DFT-r2SCAN run on monoclinic Hf2CoSb (space group P21/m, monoclinic) finished: average Hf Bader charge = 1.45 e, average Co Bader charge = -1.59 e, average Sb Bader charge = -1.32 e
DFT-r2SCAN run on Ce3W2N6 (space group I4/mmm) finished: average Ce Bader charge = 1.86 e, average W Bader charge = 2.04 e, average N Bader charge = -1.61 e
DFT-r2SCAN run on orthorhombic Cu6Au5Sb (space group Immm, orthorhombic) finished: average Cu Bader charge = 0.32 e, average Au Bader charge = -0.42 e, average Sb Bader charge = 0.19 e
DFT-r2SCAN run on Mg3Zr (space group P4/nmm) finished: average Mg Bader charge = 0.09 e, average Zr Bader charge = -0.27 e
DFT-r2SCAN run on tetragonal Ti2MnCu (space group P4/mmm, tetragonal) finished: average Ti Bader charge = 1.22 e, average Mn Bader charge = -1.27 e, average Cu Bader charge = -1.18 e
r2SCAN+U run on Cu6SnO8 (space group Fm-3m) finished: average Cu Bader charge = 1.12 e, average Sn Bader charge = 2.52 e, average O Bader charge = -1.15 e
DFT-r2SCAN run on monoclinic ZrTi2Ni4As4 (space group Pm, monoclinic) finished: average Zr Bader charge = 1.65 e, average Ti Bader charge = 1.42 e, average Ni Bader charge = -0.19 e, average As Bader charge = -0.93 e
r2SCAN+U run on hexagonal barium cuprate (space group P63/mmc, hexagonal) finished: average Ba Bader charge = 1.61 e, average Cu Bader charge = 0.75 e, average O Bader charge = -1.18 e
r2SCAN+rVV10 run on tetragonal C16H24AgKN4O12 (space group I4/m, tetragonal) finished: average K Bader charge = 0.93 e, average Ag Bader charge = 1.14 e, average C Bader charge = 0.75 e, average O Bader charge = -1.25 e, average N Bader charge = -1.25 e, average H Bader charge = 0.25 e
DFT-r2SCAN run on Ca2Ni2In (space group C2/c) finished: average Ca Bader charge = 1.31 e, average Ni Bader charge = -0.98 e, average In Bader charge = -0.65 e
DFT-r2SCAN run on orthorhombic Ba6Tl5 (space group Immm, orthorhombic) finished: average Ba Bader charge = 1.11 e, average Tl Bader charge = -1.33 e
DFT-r2SCAN run on trigonal Ba6Ca2Ru3TaO18 (space group P3m1, trigonal) finished: average Ba Bader charge = 1.62 e, average Ca Bader charge = 1.57 e, average Ru Bader charge = 2.05 e, average Ta Bader charge = 2.91 e, average O Bader charge = -1.22 e
DFT-r2SCAN run on tetragonal Au4InSn2Bi (space group I4/mmm, tetragonal) finished: average Au Bader charge = -0.72 e, average In Bader charge = 0.78 e, average Sn Bader charge = 0.75 e, average Bi Bader charge = 0.62 e
DFT-r2SCAN run on Mo3Al2GeSi3 (space group C2) finished: average Mo Bader charge = -0.37 e, average Al Bader charge = 1.74 e, average Ge Bader charge = -0.28 e, average Si Bader charge = -0.69 e
r2SCAN+rVV10 run on K2NaHoCl6 (space group P21/c) finished: average K Bader charge = 0.87 e, average Na Bader charge = 0.88 e, average Ho Bader charge = 2.12 e, average Cl Bader charge = -0.79 e
DFT-r2SCAN run on CsNa2AuO2 (space group Pnnm) finished: average Cs Bader charge = 0.77 e, average Na Bader charge = 0.86 e, average Au Bader charge = 0.07 e, average O Bader charge = -1.28 e